First-principles data

SOGGA11 run on rhombohedral barium palladium silicide (BaPdSi2) (space group R-3m, no. 166) finished: basal-plane resistivity scaling figure of merit (ρ0λ) = 15.81 10⁻¹⁶ Ω m², ρλ figure of merit for c-axis transport = 41.97 10⁻¹⁶ Ω m²
DFT (PBEsol) run on tetragonal AsBa4P (space group P4/mmm, no. 123) finished: basal-plane resistivity scaling figure of merit (ρ0λ) = 25.71 10⁻¹⁶ Ω m², ρλ figure of merit for c-axis transport = 28.33 10⁻¹⁶ Ω m², Poisson's ratio (Hill) = 0.349, polycrystalline longitudinal sound velocity = 3.016 km s⁻¹, aggregate shear-wave velocity VS = 1.453 km s⁻¹, θD from elastic constants = 145.9 K
r2SCAN+D3(BJ)-ATM run on tetragonal vanadium ruthenium silicide (VRuSi) (space group I4mm, no. 107) finished: basal-plane resistivity scaling figure of merit (ρ0λ) = 13.42 10⁻¹⁶ Ω m², ρλ figure of merit for c-axis transport = 7.987 10⁻¹⁶ Ω m²
r2SCAN meta-GGA run on tetragonal HfZnGa2 intermetallic (space group P4/mmm, no. 123) finished: basal-plane resistivity scaling figure of merit (ρ0λ) = 13.31 10⁻¹⁶ Ω m², ρλ figure of merit for c-axis transport = 12.96 10⁻¹⁶ Ω m²
DFT (PBEsol) run on LaCuSb (space group P-6m2), on the lattice of LaPtSb finished: basal-plane resistivity scaling figure of merit (ρ0λ) = 18.30 10⁻¹⁶ Ω m², ρλ figure of merit for c-axis transport = 13.72 10⁻¹⁶ Ω m²
DFT (PBEsol) run on CaCu3B (space group P-6m2) finished: basal-plane resistivity scaling figure of merit (ρ0λ) = 15.56 10⁻¹⁶ Ω m², ρλ figure of merit for c-axis transport = 5.929 10⁻¹⁶ Ω m², Poisson's ratio (Hill) = 0.341, polycrystalline longitudinal sound velocity = 4.897 km s⁻¹, aggregate shear-wave velocity VS = 2.406 km s⁻¹, θD from elastic constants = 334.9 K
WC run on tetragonal LaScAl2 intermetallic (space group P4/mmm, no. 123) finished: basal-plane resistivity scaling figure of merit (ρ0λ) = 17.14 10⁻¹⁶ Ω m², ρλ figure of merit for c-axis transport = 22.58 10⁻¹⁶ Ω m²
BLYP run on face-centered tetragonal In, uniaxial [001] strain of -2% finished: basal-plane resistivity scaling figure of merit (ρ0λ) = 8.790 10⁻¹⁶ Ω m², ρλ figure of merit for c-axis transport = 8.674 10⁻¹⁶ Ω m²
DFT (PBEsol) run on hexagonal barium gold germanide (BaAuGe) (space group P-6m2, no. 187) finished: basal-plane resistivity scaling figure of merit (ρ0λ) = 12.38 10⁻¹⁶ Ω m², ρλ figure of merit for c-axis transport = 41.68 10⁻¹⁶ Ω m²
vdW-DF2 run on hexagonal calcium platinum arsenide (CaPtAs) (space group P-6m2, no. 187), in the unit cell of LaPtAs finished: basal-plane resistivity scaling figure of merit (ρ0λ) = 15.52 10⁻¹⁶ Ω m², ρλ figure of merit for c-axis transport = 19.77 10⁻¹⁶ Ω m²
r2SCAN meta-GGA run on Zr2AuZn (space group P4mm) finished: basal-plane resistivity scaling figure of merit (ρ0λ) = 15.32 10⁻¹⁶ Ω m², ρλ figure of merit for c-axis transport = 50.11 10⁻¹⁶ Ω m²
DFT (PBEsol) run on rhombohedral BaSrAgZn intermetallic (space group R3m, no. 160) finished: basal-plane resistivity scaling figure of merit (ρ0λ) = 16.24 10⁻¹⁶ Ω m², ρλ figure of merit for c-axis transport = 24.84 10⁻¹⁶ Ω m², Poisson's ratio (Hill) = 0.306, polycrystalline longitudinal sound velocity = 2.551 km s⁻¹, aggregate shear-wave velocity VS = 1.350 km s⁻¹, θD from elastic constants = 136.1 K
DFT (PBEsol) run on SrIrGe2 (space group R-3m), on the lattice of SrNiGe2 finished: basal-plane resistivity scaling figure of merit (ρ0λ) = 11.83 10⁻¹⁶ Ω m², ρλ figure of merit for c-axis transport = 59.27 10⁻¹⁶ Ω m²
DFT (PBEsol) run on PtPd2NiGe2 (space group P-4m2) finished: basal-plane resistivity scaling figure of merit (ρ0λ) = 27.47 10⁻¹⁶ Ω m², ρλ figure of merit for c-axis transport = 51.62 10⁻¹⁶ Ω m², Poisson's ratio (Hill) = 0.386, polycrystalline longitudinal sound velocity = 4.577 km s⁻¹, aggregate shear-wave velocity VS = 1.973 km s⁻¹, θD from elastic constants = 272.7 K
r2SCAN meta-GGA run on tetragonal MgHf2Zr intermetallic (space group P4mm, no. 99) finished: basal-plane resistivity scaling figure of merit (ρ0λ) = 11.59 10⁻¹⁶ Ω m², ρλ figure of merit for c-axis transport = 19.16 10⁻¹⁶ Ω m²
r2SCAN meta-GGA run on tetragonal Ca2LaLu intermetallic (space group P4mm, no. 99) finished: basal-plane resistivity scaling figure of merit (ρ0λ) = 31.83 10⁻¹⁶ Ω m², ρλ figure of merit for c-axis transport = 39.77 10⁻¹⁶ Ω m²